Simulation summary

r²SCAN gives SrIr4Ga3Bi (P4/nmm) a volume of 18 Å³ per atom.
RPBE gives a (010)-oriented Sr2Ca3C3P2 surface (Pnma) an adsorption energy of N by RPBE of 0.62 eV.
RPBE predicts that a (001)-oriented Mn7SiSb2 surface (I4mm) (slab: large) has an adsorption energy of C by RPBE of 3.33 eV, an adsorption energy of O by RPBE of 1.00 eV and an adsorption energy of C less that of O by RPBE of 2.33 eV.
r²SCAN gives a (11-20)-oriented PdSn surface (P63/mmc) a work function of 4.5 eV.
r²SCAN gives Pd15Se2 (P-4m2) a bulk modulus of 140 GPa.
r²SCAN predicts that a (103)-oriented ThAl2 surface (I41/amd) has a surface energy of 1.5 J/m².
r²SCAN gives Fe5CoAl6 (P2/m) a mean energy of a set of vacancies of 0.63 eV.
r²SCAN predicts that He_{i} in CsTh2Ni6Si6 (I4/mmm) (remark: in a cell of 30 atoms) has a binding energy of one added He atom of -0.60 eV and a volume that one added He atom takes up of 8.9 Å³.
r²SCAN gives ordered Hf0.5Zr0.5O2 (P21/c) a density of 8.28 g/cm³, an energy above competing phases of 15 meV/atom and a cohesive energy of 7.67 eV/atom.
r2SCAN+rVV10 predicts that Sb4Te3 (R-3m) has a density of 6.41 g/cm³, an energy above competing phases of 6 meV/atom, a cohesive energy of 2.76 eV/atom and a states at Fermi level of 0.03 per eV per atom.
r²SCAN predicts that Co4Ni16OsPt19 (I4/m) has a largest atomic moment of 2.24 μB, a magnetisation of 0.70 T, a size of the spin polarisation at Fermi level of 57 % and a lead of parallel spins over the best other order of 36 meV per magnetic atom.
r²SCAN predicts that W24N47Cl (P1) has a net magnetic moment of 0.0 μB per atom.
r²SCAN gives Ni2Pt7Zn7Ga2 (Cmmm) a shear modulus of 74 GPa and a Young's modulus of 197 GPa.
r²SCAN gives a (112)-oriented Li3Sn7Te10 surface (P4/mmm) a surface energy of 0.2 J/m².
r²SCAN predicts that Mn2FeN3 (Cmcm) has a volume of 11 Å³ per atom.
HSE predicts that ordered Hg0.5Cd0.5O (P4122) has a formation energy of -0.6 eV per atom.
r²SCAN gives a (111) slab of WC (tungsten monocarbide) (Pm-3m) a surface energy of 0.6 J/m². Experiment gives WC (P-6m2) a mean surface energy of 2.8 J/m².
r²SCAN gives Ta3WCo8BeGa3 (Pm-3m) a mean energy of a set of vacancies of 1.68 eV.
r²SCAN predicts that H_{i} in Sc6Zr21C26 (Fm-3m) has a binding energy of one added H atom of 1.46 eV, a volume that one added H atom takes up of -1.4 Å³ and a change of the cell's net moment with one H atom added of -0.95 μB.
HSEsol predicts that Cs24Th11TiSe36 (Cm) has a net magnetic moment of 0.0 μB per atom.
r²SCAN gives Rb2TiO3 (Cmcm) a volume of 17 Å³ per atom.
r²SCAN gives a (2-10)-oriented MnCd5In surface (P1) (slab: large) an adsorption energy of H by r2SCAN of 0.19 eV, an adsorption energy of CO by r2SCAN of -0.74 eV and an adsorption energy of H less that of CO by r2SCAN of 0.93 eV.
r²SCAN predicts that MgIr2O6 (P42/mnm) has a bulk modulus of 227 GPa.
r2SCANh predicts that Ga15Al16Ge2As31 (R3m) has a volume of 23 Å³ per atom.
r²SCAN gives a (112)-oriented ordered Ni3Ge0.5Si0.5 surface (P4/mmm) an adsorption energy of whole CO2 in r2SCAN of -0.15 eV.
r²SCAN gives BaCa7Mn15BeP16 (P3m1) a formation energy of -1.0 eV per atom.
r²SCAN predicts that Sc9Pt27B (P63/mcm) (no spin) has a volume of 16 Å³ per atom.
r2SCAN+rVV10 predicts that PuO2(SO4) (plutonyl(VI) sulfate) (C2/c) has a formation energy of -2.1 eV per atom.
r²SCAN predicts that Ca3P2 (tricalcium diphosphide) (R-3c) has a formation energy of -1.3 eV per atom. Experimentally, Ca3P2 (phase not stated) has a formation enthalpy of -120.5 kcal/mol.
r²SCAN predicts that Mn5Al8 (C2/m) has a shear modulus of 80 GPa and a Young's modulus of 189 GPa.
r2SCAN+rVV10 predicts that Mg5O4(OH)F (P-3m1) has a holes' least distance to the next band, among the states near their edge of 0.00 eV, a hole mass in the lightest direction of 2.49 mₑ, a distance from the holes' edge to the other spin's of 0.00 eV and a holes' distance to the next band at their edge of 0.00 eV.
r2SCAN+U predicts that MoO(PO4) (P4/n) has a formation energy of -2.3 eV per atom.